DFT results

When the Σ43 (335)[1-10] symmetric tilt grain boundary in rock-salt ZrN is calculated with RPBE (remark: not checked against measurements), the work of separation is 2.28 J/m².
When the (22-47)[1-100] symmetric tilt grain boundary in hcp Ru is calculated with DFT-r2SCAN (remark: not checked against measurements), the work of separation is 4.92 J/m².
When the Σ33 (441)[1-10] symmetric tilt grain boundary in fcc Cu is calculated with DFT-PBEsol (remark: not checked against measurements; a lower structure may exist; may depend on the cell's size), the work of separation is 2.99 J/m².
We ran DFT-r2SCAN on the Σ21 (541)[-111] symmetric tilt grain boundary in rock-salt TiN (remark: not checked against measurements) and found that its work of separation is 2.62 J/m².
When the Σ11 (332)[1-10] symmetric tilt grain boundary in fcc Rh is calculated with DFT-PBEsol (remark: not checked against measurements), the work of separation is 4.02 J/m².
When the Σ27 (552)[1-10] symmetric tilt grain boundary in bcc W is calculated with RPBE (remark: not checked against measurements), the work of separation is 4.22 J/m².
We ran DFT-PBEsol on the Σ65 (810)[001] symmetric tilt grain boundary in fcc Ir (remark: not checked against measurements) and found that its work of separation is 4.84 J/m².
When the coincidence interface of Si-terminated CoSi2(111) with Al-terminated α-Al2O3(0001) (matched at 7:4 surface cells, rotated by 19.1°, Al2O3 strained by 4.5% and 4.5%) is calculated with DFT-r2SCAN (remark: this method missed its lab check; an idealized interface; the partner is strained, as a thick film wouldn't be; a thicker oxide gives another form and work of separation), the work of separation (each face keeping its interfacial atoms) is 0.87 J/m².
We ran RPBE on the Σ25 (430)[001] symmetric tilt grain boundary in CsCl-type RhAl (remark: not checked against measurements; may depend on the cell's size) and found that its work of separation is 2.31 J/m².
We ran DFT-r2SCAN on the Σ29 (423)[11-2] symmetric tilt grain boundary in fluorite CoSi2 (remark: not checked against measurements; may include another fault beside the boundary; a lower structure may exist) and found that its work of separation is 2.82 J/m².
We ran RPBE on the Σ27 (115)[1-10] symmetric tilt grain boundary in rock-salt TaC (remark: not checked against measurements) and found that its work of separation is 2.23 J/m².
When the Σ59 (7-13)[11-2] symmetric tilt grain boundary in diamond-cubic C is calculated with DFT-HSE06 (remark: not checked against measurements; the cut leaves faces that lie above the crystal's plain ones), the work of separation is 7.50 J/m².
We ran DFT-PBEsol on the rutile SnO2 (111)[1-10] symmetric tilt grain boundary (remark: not checked against measurements) and found that its work of separation is 2.81 J/m².
We ran RPBE on a (21-31) twin boundary in hcp osmium (remark: not checked against measurements) and found that its work of separation is 5.19 J/m².
We ran RPBE on the (21-34) twin boundary in hcp Ti (remark: not checked against measurements; the boundary is a wide layer) and found that its work of separation is 3.12 J/m².
When the (112) twin interface in NiSi (MnP type) is calculated with DFT-r2SCAN (remark: not checked against measurements), the work of separation is 2.68 J/m².
We ran DFT-PBEsol on the N-decorated interface (3.5 N/nm²) between two L1_2-phase Al3Sc(111) crystals (listed from the bottom up, close-packed rows parallel, the two leads twinned) (remark: the same calculation in r2SCAN missed its lab check; an idealized interface) and found that its work of separation (at the weakest cut) is 2.64 J/m².
When the (40-41) twin boundary in WC-type MoP is calculated with DFT-r2SCAN (remark: not checked against measurements; the cut leaves faces that lie above the crystal's plain ones), the work of separation is 3.38 J/m².
We ran DFT-PBEsol on the Σ29 (423)[11-2] symmetric tilt grain boundary in diamond-cubic Ge (remark: not checked against measurements; a lower structure may exist; the work of separation may be too high; may not be converged; may depend on the cell's size) and found that its work of separation is 1.62 J/m².
When the Σ25[11-2](534) STGB in BCC Ta is calculated with DFT-PBEsol (remark: not checked against measurements), the work of separation is 4.63 J/m².
When the B20 CoSi(001)/O/B20 CoSi(001) junction with 2.6 O atoms/nm² (listed from the bottom up, close-packed rows parallel) is calculated with RPBE (remark: the same calculation in r2SCAN missed its lab check; an idealized interface; the parted faces rebuild), the work of separation (at the weakest cut) is 2.43 J/m².
We ran DFT-r2SCAN on the CsCl-type RuAl(110)–H–CsCl-type RuAl(110) junction with 7.9 H atoms per nm² (listed from the bottom up, close-packed rows parallel) (remark: this method missed its lab check; an idealized interface; it has moments that may be an artifact) and found that its work of separation (at the weakest cut) is 3.48 J/m².
We ran RPBE on the fcc Al grain boundary (Σ11, asymmetric tilt, planes (554)/(-1-18), rotation axis [1-10]) (remark: not checked against measurements) and found that its work of separation is 1.34 J/m².
We ran DFT-PBEsol on the (32-51) twin interface in TaN (WC type) (remark: not checked against measurements) and found that its work of separation is 4.01 J/m².